DFT results

Calculations on (CH₃)₂NNH₂* → CH₃N(CH₂)NH₂* + H* on Rh(111) already carrying 9.9 × 10¹⁴ F adatoms/cm² (1.01 nm² of surface per periodic cell) with rev-vdW-DF2 yield a C–H distance in the transition state, breaking bond of 1.87 Å, a rigid-slab imaginary frequency at the first-order saddle point, given as a positive number of 380 cm⁻¹, a net Bader charge of the adsorbate at the transition state of 0.99 e and a zero-point vibrational energy correction to the forward reaction barrier of -0.12 eV.
Calculations on the reaction Ir(MeCp)(cod)* → Ir(cyclo[C(CH2)CHCHCHCH])(cod)* + H* on Ir(111) precovered with 7.4 O per nm² (1.61 nm² cell, cod: 1,5-cyclooctadiene) with rev-vdW-DF2 yield a C–H distance in the transition state, breaking bond of 1.53 Å, a rigid-slab imaginary frequency at the first-order saddle point, given as a positive number of 878 cm⁻¹, a net Bader charge of the adsorbate at the transition state of 0.51 e and a zero-point vibrational energy correction to the forward reaction barrier of -0.14 eV.
Calculations on the reaction Ru(cymene)(tmm)* → Ru(cyclo[C(CH(CH3)2)CHCHC(CH2)CHCH])(tmm)* + H* on Ru(0001) precovered with 7.5 O per nm² (1.59 nm² cell, cymene: p-cymene, tmm: trimethylenemethane) with rev-vdW-DF2 (remark: the barrier may be too high, as the path starts above the reactants' lowest state) yield a C–H distance in the transition state, breaking bond of 1.47 Å, a rigid-slab imaginary frequency at the first-order saddle point, given as a positive number of 868 cm⁻¹, a net Bader charge of the adsorbate at the transition state of 0.16 e and a zero-point vibrational energy correction to the forward reaction barrier of -0.14 eV.
With rev-vdW-DF2, we obtain for the reaction CH3OH* → CH2OH* + H* on Mo(321) precovered with 6.3 I per nm² (1.11 nm² cell) (remark: the layer rearranges into a higher form than its reference, and a lower one may exist) a C–H distance in the transition state, breaking bond of 1.56 Å, a rigid-slab imaginary frequency at the first-order saddle point, given as a positive number of 634 cm⁻¹, a net Bader charge of the adsorbate at the transition state of -0.31 e and a zero-point vibrational energy correction to the forward reaction barrier of -0.17 eV.
Calculations on dissociation of adsorbed C₂H₂ into CHC* and H* on Al-terminated NiAl(100) with rev-vdW-DF2 yield a C–H distance in the transition state, breaking bond of 1.76 Å, a rigid-slab imaginary frequency at the first-order saddle point, given as a positive number of 774 cm⁻¹, a net Bader charge of the adsorbate at the transition state of -2.66 e and a zero-point vibrational energy correction to the forward reaction barrier of -0.13 eV.